Calculated properties

r2SCAN+U gives monoclinic SrSeF (space group C2/m) a formation energy of -2.82 eV/atom. anisotropic Eliashberg theory in PBEsol gives tetragonal scandium titanium nitride ScTi4N5 (space group I4/m) a superconducting temperature by anisotropic Eliashberg theory of 7.3 K. r2SCAN gives the (011) surface plane of orthorhombic Ho2Pt intermetallic (space group Pnma) a work function of 2.90 eV. r2SCAN predicts that rhombohedral magnesium mercury oxide MgHgO2 (space group R-3m) has a formation energy of -1.69 eV/atom.